DFT results

tetragonal MnCuAs in P4/nmm, (100) surface plane, outermost layer half a plane of MnCuAs, subsurface MnCuAs by DFT (r2SCAN) => direction-averaged surface stress (tensile positive) 0.1 N/m
CaFe2O4-type SrSc2O4, O vacancy (VO), site 4c at 0.07 0.25 0.57, in the growth that favours it most by r²SCAN with HSE06 band edges (remark: further charges may be stable) => formation energy in the +2 charge state with the Fermi level at the valence band maximum -6.33 eV, formation energy in the +1 charge state with the Fermi level at the valence band maximum -3.26 eV, formation energy in the 0 charge state with the Fermi level at the valence band maximum 0.81 eV
BeSnAsP in I212121, C on P's site by hybrid DFT (HSE06) => acceptor ionization energy (−1/0) 0.03 eV, acceptor level (−1/0) below Ec 1.35 eV
La2CuGaSe5 in Cmc21, Se vacancy (VSe), site 4a at 0 0.31 0.34 by r²SCAN+rVV10 with HSE06 band edges => zero-phonon line (ZPL) for electron capture at q = +1 0.83 eV, relaxation energy for electron capture in charge state +1 0.69 eV, average phonon energy ⟨ħω⟩ for electron trapping at a defect of charge +1 16 meV, Huang–Rhys factor (lower bound) for electron capture in the +1 charge state 43.9, classical electron capture barrier for charge state +1 0.01 eV
Ba2MgUO6 in Fm-3m, (110) surface plane, outermost layer half a plane of O, subsurface Ba2MgUO2, from the bulk band edges by hybrid DFT (HSE06) => E_vac − E_CBM 3.07 eV
Pb2ZrTiO6 in Cm, (010) surface, ending in half a plane of O over Pb2ZrTiO2, from the bulk band edges by DFT (r2SCAN) => ionization potential 6.36 eV
InAlN2 in I-42d, (101) surface plane, outermost layer half a plane of N, subsurface In, from the bulk band edges by DFT (r2SCAN) => E_vac − E_CBM 3.05 eV
Fe3Co4Ge in P4/mmm, (101) surface, ending in half a plane of FeGe over 2 Co by DFT (r2SCAN) => specific surface energy 2.72 J/m²
2H-WSe2 in P63/mmc, N on Se's site by hybrid DFT (HSE06) => acceptor ionization energy (−1/0) 0.35 eV, acceptor level (−1/0) below Ec 1.09 eV
BaSrMnSe3 in Pnma, (001) surface plane, outermost layer Sr, subsurface Se and, on the other side, outermost layer Mn, subsurface Se by r²SCAN+rVV10 => surface energy averaged over both terminations 0.60 J/m², mean surface stress (fxx + fyy)/2 (tension positive) 0.5 N/m
LiTlS in P4/nmm, Li self-interstitial (Li_i), in the growth that favours it most by r²SCAN+rVV10 with HSE06 band edges => formation energy with the Fermi level at midgap 0.63 eV
Y5GaS9 in P-1, (001) surface, ending in S over S and Y, from the bulk band edges by r²SCAN+rVV10 => ionization potential 6.00 eV
SiSeS in P21/c, N atom occupying a S lattice site (NS), in the growth that favours it most by r²SCAN+rVV10 with HSE06 band edges => formation energy with the Fermi level at midgap 2.25 eV
Ga2SiS in I-42d, Mn on Ga's site by r²SCAN with HSE06 band edges => acceptor ionization energy (−1/0) 1.07 eV, acceptor level (−1/0) below Ec 1.04 eV
CdAl4As4Se in R3m, Al vacancy (VAl), site 3a at 0 0 0.59 by r²SCAN with HSE06 band edges (remark: further charges may be stable) => zero-phonon line (ZPL) for electron capture at q = 0 1.50 eV, relaxation energy for electron capture in charge state 0 1.40 eV
ordered zincblende SiGe, Ag_i migration, singly positive by hybrid DFT (HSE06) => activation energy for 3D migration 0.45 eV
PbSe2 in Pa-3, (100) surface plane, outermost layer Se, subsurface Pb, from the bulk band edges by hybrid DFT (HSE06) => ionization potential 4.28 eV
Sr2ZnO3 in Pnma, (100) surface plane, outermost layer O, subsurface Sr, from the bulk band edges by DFT (r2SCAN) => E_vac − E_CBM 1.68 eV
Cs2Mn3Te4 in Ibam, (001) surface plane, outermost layer half a plane of Cs, subsurface 2 Te by r²SCAN+rVV10 => direction-averaged surface stress (tensile positive) -0.2 N/m
Fe3PtN in Pm-3m by DFT (r2SCAN) => iron site moment 2.66 Bohr magnetons, platinum site moment 0.43 Bohr magnetons, nitrogen site moment 0.04 Bohr magnetons
TlAgTe in Pnma, hole self-trapping by r²SCAN+rVV10 (remark: no self-trapped carrier was found) => energy gain upon self-trapping 0.00 eV
spodumene (LiAlSi2O6), H interstitial (H_i), in the growth that favours it most by r²SCAN with HSE06 band edges => formation energy in the +1 charge state with the Fermi level at the valence band maximum -2.14 eV, formation energy in the -1 charge state with the Fermi level at the valence band maximum 7.63 eV
monoclinic HfO2, neutral O vacancy (VO) (on the site with bonds of Hf 2.04, Hf 2.05, Hf 2.14 Å), net charge 0 by RPA+ on r²SCAN's orbitals (remark: this method missed its lab check) => defect formation energy (reference: ½ O2, isolated molecule) 6.86 eV
Cu2Te2Se5 in C2/m by r²SCAN+rVV10 => nearest-neighbour Cu–Se distance 2.31 Å, nearest-neighbour Te–Se distance 2.55 Å
SbSeS5 in P1 by r²SCAN+rVV10 => energy cost of exfoliation per unit area (ΔE_exf) 14.9 meV/Å^2, per-atom exfoliation energy 66 meV atom⁻¹, work function difference ΔΦ between the two faces of the monolayer 0.45 eV
Ca3YTi4O12 in Pm, (010) surface plane, outermost layer 2 O, subsurface 2 Ti by DFT (r2SCAN) => work function 3.03 eV
MgZn2O3 in Imm2, (100) surface plane, outermost layer MgZn2O3, subsurface MgZn2O3, from the bulk band edges by DFT (r2SCAN) => E_vac − E_CBM 3.93 eV
Heusler Ni2ZrAl, (110) surface plane, outermost layer Ni2ZrAl, subsurface Ni2ZrAl by DFT (r2SCAN) => work function 3.86 eV
Y2Co(SO4)2(TeO3)2 in P-1, (001) surface plane, outermost layer half a plane of Co, subsurface O by r²SCAN+U => specific surface energy 0.64 J/m²
Mg2In3Sn3 in Pmmm, (001) surface plane, outermost layer MgIn, subsurface InSn by DFT (r2SCAN) => work function 3.93 eV
Y5PdAl4 in P4/mmm, (001) surface plane, outermost layer Y, subsurface Al, Y, Al, Y and Pd and, on the other side, outermost layer Al, subsurface Y, Al, Y and Pd by DFT (r2SCAN) => surface energy averaged over both terminations 1.45 J/m², mean surface stress (fxx + fyy)/2 (tension positive) 1.2 N/m
Rb6HgSe4 in P63mc, (11-20) surface, ending in Rb over RbSe by r²SCAN+rVV10 => outward shift δz of outer Rb atoms with respect to mid-slab -0.05 Å